Simulation summary

β-silicon nitride in P6$_{3}$/m, No. 176, O at the N position (ON), charge -2, spin 1/2, on the N site with 3 Si at a mean 1.74 Å, about C1 symmetry, nucleus: Si with 4 N at 1.73 to 1.74 Å, 3.1 Å from the atom with the most spin | PBEsol on HSE06 geometries (remark: this charge is never the stable one) | net unpaired spin inside the atomic Voronoi polyhedron: 0.018 electrons
α-quartz silica in P3$_{2}$21, No. 154, N interstitial (N$_\text{i}$), charge 0, spin 1/2, about C1 symmetry, nucleus: Si with 3 O at 1.60 to 1.61 Å and 1 N at 1.74 Å, 2.41 Å from the atom with the most spin | r2SCAN on HSE06 geometries | net unpaired spin inside the atomic Voronoi polyhedron: 0.011 electrons
diamond cubic silicon, substitutional Al impurity complexed with the Cr interstitial (Al$_\text{Si}$–Cr$_\text{i}$), charge 0, spin 5/2, about C3v symmetry, nucleus: Cr with 9 Si at 2.50 to 2.77 Å and 1 Al at 2.51 Å, part of the defect and with the most spin | HSE06 hybrid DFT | net unpaired spin inside the atomic Voronoi polyhedron: 3.978 electrons | integrated s spin density inside the atomic PAW sphere: 0.033 electrons | local p-channel spin population (PAW-sphere projection): 0.038 electrons | d contribution to the site's PAW-sphere spin magnetisation: 3.723 electrons
4H-silicon carbide in P6$_{3}$mc, No. 186, Mn at the Si position (MnSi), 4H polytype, charge -2, spin 5/2, on the hexagonal site of Si, about C3v symmetry, nucleus: Mn with 4 C at 2.06 to 2.07 Å, part of the defect and with the most spin | PBEsol on HSE06 geometries | net unpaired spin inside the atomic Voronoi polyhedron: 3.927 electrons
zinc-blende SiGe in F-43m, P on Ge's site next to a vacancy of Si, an ordered alloy, charge -1, spin 1, about C3v symmetry, nucleus: Si with 4 Ge at 2.40 Å, 6.17 Å from the atom with the most spin, mean of 3 alike | HSE06 hybrid DFT (remark: the ground state is unsure) | net unpaired spin inside the atomic Voronoi polyhedron: 0.011 electrons | integrated s spin density inside the atomic PAW sphere: 0.001 electrons | local p-channel spin population (PAW-sphere projection): 0.004 electrons
m-hafnium oxide, La at the Hf position (LaHf), charge +2, spin 3/2, about C1 symmetry, nucleus: Hf with 7 O at 2.05 to 2.18 Å, 7.05 Å from the atom with the most spin | r2SCAN on HSE06 geometries (remark: a lower, rearranged state exists) | net unpaired spin inside the atomic Voronoi polyhedron: -0.020 electrons
Si2N2O in Cmc21, C on N's site next to a vacancy of O, charge +2, spin 1/2, about C1 symmetry, nucleus: Si with 1 O at 1.62 Å and 3 N at 1.71 to 1.74 Å, 4.46 Å from the atom with the most spin | HSE06 hybrid DFT | net unpaired spin inside the atomic Voronoi polyhedron: 0.003 electrons | integrated s spin density inside the atomic PAW sphere: 0.001 electrons | local p-channel spin population (PAW-sphere projection): 0.002 electrons | d contribution to the site's PAW-sphere spin magnetisation: 0.001 electrons